Calculated properties

CuPt-ordered In0.5Al0.5P [R3m]
functional: PET-MAD-S 1.6 (machine-learned potential)
G_VRH: 36.37 GPa
Hill-averaged Young's modulus: 93.23 GPa
second-order elastic constant C11: 126.1 GPa
second-order elastic constant C12: 47.66 GPa
second-order elastic constant C13: 38.32 GPa
second-order elastic constant C33: 139.4 GPa

Ba2 O6 Sn1 Ti1 [P4/mmm], -1.6% (100) biaxial strain
functional: GGA-PBE
c: 8.066 Å
crystallographic density Dx: 6.548 g/cc
⟨dNN⟩: 2.170 Å
smallest first-neighbour distance of barium: 2.817 Å
largest Ba–ligand distance in the first coordination shell: 2.942 Å
εzz (z normal to the (100) plane): 1.159 %

ordered Ta1.5Nb0.5O5 [Pm], +3.6% (001) biaxial strain
functional: LDA
me*: 1.19 m0

ordered TlCl0.5Br0.5 [P4/mmm]
functional: LDA
hole conductivity effective mass (directional harmonic mean): 0.286 m0
G_VRH: 13.49 GPa
Hill-averaged Young's modulus: 35.86 GPa
second-order elastic constant C11: 53.41 GPa
second-order elastic constant C12: 25.96 GPa